First-principles data

crystal & theory & remark & result \\
\hline
hexagonal La$_{10}$Si$_{8}$O$_{3}$(10$\bar{1}$0) on tetragonal barium titanate (210) & r2SCAN+rVV10 with HSE06 band edges & this method failed a lab check: a barrier's change between two metals on one substrate & electron barrier 0.0473 eV; hole barrier 3.24 eV \\
tetragonal magnesium germanium phosphide (110)/orthorhombic yttrium scandate (100) junction & r2SCAN+rVV10 & - & work of separation 1.48 J/m²; shortest distance across 1.86 Å; interface dipole 1.20 eV \\